{"formula": "Cu₃Ag", "sg": "I4/mmm", "xc": "LDA", "density of states within about 0.2 eV of the Fermi level [states/eV per atom]": 0.293, "mean Fermi velocity [10⁵ m/s]": 10.95}
{"formula": "Y2Fe2CSi2", "sg": "C2/m", "case": "at 1.5 GPa", "xc": "r2SCAN", "lowest optical phonon at the zone centre (negative if imaginary) [cm⁻¹]": 150.6}
{"formula": "TaIr₅", "sg": "C2/m", "xc": "PBEsol", "remark": "without LO-TO splitting", "highest zone-center phonon [cm-1]": 179}
{"formula": "GaAlP2", "sg": "R3m", "case": "+0.75% biaxial strain in the (0001) plane", "xc": "r2SCAN", "lowest optical phonon at the zone centre (negative if imaginary) [cm⁻¹]": 93.01}